Simulation summary

Within DFT-LDA, the (100) CsH2I surface (space group Pmmn) (10.8 Å film) is found to have a conduction band minimum below the vacuum level of 1.62 eV. The (001) surface of ScAgTe2 (space group P-421m) (4.6 Å film) was studied in HISS+SOC, where its conduction band minimum below the vacuum level equals 3.81 eV.